Experiment gives SrTiO3 (cubic perovskite) a smallest direct gap of 3.75 eV (Γ-Γ). When monoclinic strontium titanate (space group P21/m) is calculated with HSE12s, the calculated smallest direct gap is 6.232 eV. We ran HSE06 on monoclinic tantalum vanadium gallium germanide (Ta2V2GaGe) (space group C2/m) and found that its density of states within about 0.4 eV of the Fermi level is 0.436 states/eV per atom and its energy of mixing from TaVGa and TaVGe in the Imma structure is -23.49 meV/atom.